First-principles data

Q: What does rMS-RPBEl give for a neutral H interstitial in V15Pt in Pm-3m (32-atom cell)?
A: The electronic DOS in a window of about ±0.4 eV centered on the Fermi energy is 1.261 states/eV per atom.

Task: estimate the WC result for La4YSn3(1 0 1) surface in No. 140 (11.1 Å thick film).
Answer: electronic DOS in a window of about ±0.2 eV centered on the Fermi energy 1.174 states/eV per atom